DFT results

pristine Ru(0001), C atom (in C2H6ClSi; bonded to 3 H and Si, and to Ru of the surface) of reacted SiMe2Cl2 (split into C2H6ClSi (on Ru) and Cl (on Ru)), coverage 0.99 per nm² by PBEsol ΔSCF on r2SCAN+rVV10 geometries (remark: not checked against measurements; other products may be lower) -> core-level C 1s binding-energy shift (relative to C bonded to 3 H and Si in gaseous SiMe2Cl2, after adding the adsorbate-free surface's work function) -1.68 eV